KSnP [P63mc, No. 186] by r²SCAN+rVV10 → density 3.60 g/cm³, energy above competing phases -43 meV/atom, cohesive energy 3.11 eV/atom
MnP-type IrSi by r²SCAN → density 12.95 g/cm³, energy above competing phases -29 meV/atom, cohesive energy 6.61 eV/atom, states at Fermi level 0.36 per eV per atom [observed: density 13.065 g/cm³ (X-ray)]
rock-salt EuS [Fm-3m] by r²SCAN → density 6.03 g/cm³, energy above competing phases -540 meV/atom, cohesive energy 5.02 eV/atom, states at Fermi level 0.33 per eV per atom [observed: density 5.75 g/cm³ (cubic), cohesive energy 204.8 kcal/mol, or 4.44 eV per atom (298 K)]
LaPd3 [P63/mmc, No. 194] by r²SCAN → density 10.12 g/cm³, energy above competing phases 45 meV/atom, cohesive energy 4.83 eV/atom, states at Fermi level 0.29 per eV per atom
IrF3 [R-3c, No. 167] by r²SCAN+rVV10 → density 8.78 g/cm³, energy above competing phases -52 meV/atom, cohesive energy 4.11 eV/atom
CsNi4S4 [Cmmm, No. 65] by GGA-PBE → density 3.92 g/cm³, energy above competing phases 47 meV/atom, cohesive energy 4.08 eV/atom, states at Fermi level 1.20 per eV per atom
AlSi34BC34N2 [P3m1, No. 156] by r²SCAN → density 3.22 g/cm³, energy above competing phases 44 meV/atom, cohesive energy 6.39 eV/atom
pyrochlore Cd2Nb2O7 by r²SCAN+rVV10 → density 6.25 g/cm³, energy above competing phases 13 meV/atom, cohesive energy 5.68 eV/atom [observed: density 6.28 g/cm³ (cubic, 298 K)]
Ca2(PF6)2ClF [P-1, No. 2] by r²SCAN → density 2.96 g/cm³, energy above competing phases 5 meV/atom, cohesive energy 4.48 eV/atom
LiSrAsS4 [I-4, No. 82] by r²SCAN+rVV10 → density 3.04 g/cm³, energy above competing phases -9 meV/atom, cohesive energy 3.84 eV/atom
AcCoSb2 [P4/nmm, No. 129] by r²SCAN → density 8.28 g/cm³, energy above competing phases 130 meV/atom, cohesive energy 4.01 eV/atom, states at Fermi level 0.51 per eV per atom
Ta2O3F4 [Cmcm, No. 63] by r²SCAN+rVV10 → density 6.65 g/cm³, energy above competing phases 4 meV/atom, cohesive energy 6.56 eV/atom
Nb2CN [R-3m, No. 166] by GGA-PBE → density 7.90 g/cm³, energy above competing phases 56 meV/atom, cohesive energy 7.58 eV/atom, states at Fermi level 0.31 per eV per atom
Ca2BeSi2O7 [P-421m] by r²SCAN → density 3.12 g/cm³, energy above competing phases -11 meV/atom, cohesive energy 6.34 eV/atom [observed: density 3.113 g/cm³ (gugiaite, X-ray density)]
ordered Cs0.5Rb0.5H [Fm-3m, No. 225] by r²SCAN+rVV10 → density 3.73 g/cm³, energy above competing phases 25 meV/atom, cohesive energy 1.83 eV/atom
CsLuSe2 [P63/mmc] by r²SCAN+rVV10 → density 6.29 g/cm³, energy above competing phases -75 meV/atom, cohesive energy 4.65 eV/atom